Calculated properties

Task: estimate the one-shot HSE06 on r2SCAN+rVV10 orbitals and geometries result for a free-standing (001) film of 6 cation layers cut from monoclinic (P21/c) Hf0.5Zr0.5O2 (Hf and Zr in alternate planes, 2×1 cell, bare, doped with 2 Gd for Hf and 1 O vacancy per 53 Å² cell, dopants in the middle layers) (remark: not checked against measurements).
Answer: dissolution energy of bixbyite Gd₂O₃ with displaced host cations forming monoclinic HfO₂ 0.566 eV per Gd

Q: What does r2SCAN+rVV10 give for a free-standing (001) film of 6 cation layers cut from monoclinic (P21/c) ZrO2 (2×1 cell, bare, doped with 2 Gd for Zr and 1 O vacancy per 54 Å² cell, dopants in the outermost cation layer) (remark: not checked against measurements)?
A: The dissolution energy of bixbyite Gd₂O₃ with displaced host cations forming monoclinic ZrO₂ is -0.155 eV per Gd and the change in vacuum-level offset upon doping (face nearer the dopants minus far face) is -1.22 eV.